Simulation summary

compound & symmetry & case & method & remark & theoretical electronic band gap [eV] & lab value \\
\hline
H2LuO2S2Y & Pm & under biaxial strain of +2.4% in the (001) plane & HSE & - & 3.9 & - \\
ScTe (scandium telluride) & P6_3/mmc & under biaxial strain of +1.5% in the (10-10) plane & SCAN+rVV10 & - & 0.0 & - \\
W2Ru & I4/mmm & - & r²SCAN & - & 0.0 & - \\
trigonal BaSi2 & P-3m1 & under biaxial strain of -0.75% in the (11-20) plane & N12-SX & - & 0.0 & unstrained BaSi2 (orthorhombic, BaSi2 type, Pnma): band gap = 1.3 eV (300 K, indirect; one of two listed values) \\
SrHfSe3 (strontium hafnium selenide) & Amm2 & - & GGA-PBEsol & doubtful: the gap is so narrow that the bands may be crossed or inverted & 0.1 & - \\
ordered Hf0.25Ti0.75O2 & Immm & uniaxial strain ε = -0.8% along [100] & HSE & - & 3.6 & - \\
C30H12S4 & P-1 & - & PBE0 & - & 2.1 & - \\
Cl6GeMn2 & C2/m & up-up-down-down antiferromagnetic order & optB86b-vdW+U & - & 3.4 & - \\
intermetallic Mn2PtPd & Pmmm & - & N12 & not the ground state & 0.0 & - \\
Co2Ga3 & P-3m1 & +2% uniaxial strain along [0001], other dimensions held & MS0 & - & 0.0 & - \\
PbZnTe2 (lead zinc telluride) & I-42d & - & optPBE-vdW & - & 0.9 & - \\
Ni2BrCl3 & P-1 & P-1 order with 43% unlike pairs & HSE & - & 2.4 & - \\
intermetallic Au4CuBi4 & I-42m & at p = 4 GPa & GGA-PBEsol & - & 0.0 & - \\
alpha-As & - & uniaxial strain ε = +1.5% along [11-20] & HSE06+D3(BJ) & - & 0.0 & unstrained As (amorphous): band gap = 1.18 eV (300 K) \\
Rb3AlF6 & I4/m & - & HSE & - & 8.4 & - \\
intermetallic Hf2Ga3 & Cmcm & uniaxial strain ε = +0.75% along [010] & r²SCAN & - & 0.0 & - \\